Computed values

Calculations on KNa2P (space group Fm-3m) with DFT-PBEsol yield a bulk modulus of 25 GPa.
With DFT-r2SCAN, we obtain for CoNiTa (space group P63/mmc) a bulk modulus of 244 GPa.
With DFT-PBEsol, we obtain for Cu3Ti2Mg (space group P4/mmm) a bulk modulus of 111 GPa.
With PET-OMat-S (machine-learned potential), we obtain for Pr2Fe3CuB4 (space group C222) a bulk modulus of 120 GPa.
Calculations on K2CdCl4 (space group C2/m) with PET-OMAD-S (machine-learned potential) yield a bulk modulus of 16 GPa.
Calculations on Cu2In2SSe3 (space group C2) with PET-MAD-S 1.6 (machine-learned potential) yield a bulk modulus of 60 GPa.
Calculations on Ga2In3N5 (space group I-4m2) with GFN1-xTB (tight binding) yield a bulk modulus of 85 GPa.
Calculations on CuIr2Hf3 (space group P4/mmm) with DFT-HSE06 yield a bulk modulus of 182 GPa.
Calculations on half-Heusler BiRhZr with MACE-MPA-0+D3(BJ) (machine-learned potential) yield a bulk modulus of 149 GPa.
Calculations on VCu3SSe3 (space group R3m) with PET-OMAD-S+D3(BJ) (machine-learned potential) yield a bulk modulus of 47 GPa.
With SevenNet-l3i5 (machine-learned potential), we obtain for GaPt2Sr2Ge (space group P4mm) (remark: doubtful: it relaxed to a cell whose proportions differ from the given one's by over 8%) a bulk modulus of 36 GPa.
With DFT-PBEsol, we obtain for HfZrCN (space group I-4m2) a bulk modulus of 260 GPa.
Calculations on GaTi2Hf (space group Pmmm) with DFT-PBEsol yield a bulk modulus of 118 GPa.
Calculations on ZnCd3Te4 (space group R3m) with MACE-MPA-0 (machine-learned potential) yield a bulk modulus of 36 GPa.
Calculations on Sc2AsSe (space group P4/mmm) with DFT-PBEsol yield a bulk modulus of 93 GPa.
Calculations on In4NAs2P (space group R3m) with DFT-PBEsol yield a bulk modulus of 66 GPa.
Calculations on SrCaCuGa (space group Amm2) with DFT-PBEsol yield a bulk modulus of 32 GPa.
With DFT-PBEsol, we obtain for Mg7Ca (space group P-6m2) a bulk modulus of 33 GPa.
Calculations on In6P5As (space group P-4m2) with DFT-PBEsol yield a bulk modulus of 65 GPa.
With PET-OMAD-S (machine-learned potential), we obtain for Mo3GaC2 (space group P63/mmc) a bulk modulus of 213 GPa.
Calculations on Co2PtNiAlSi (space group I212121) with PET-OMat-S (machine-learned potential) yield a bulk modulus of 155 GPa.
Calculations on VTiZrN3 (space group P312) with DFT-PBEsol yield a bulk modulus of 267 GPa.
Calculations on Hg2Zn2Se3Te (space group P3m1) with DFT-PBEsol yield a bulk modulus of 53 GPa.
With PET-OMat-S (machine-learned potential), we obtain for Mn5Si (space group Cmmm) a bulk modulus of 179 GPa.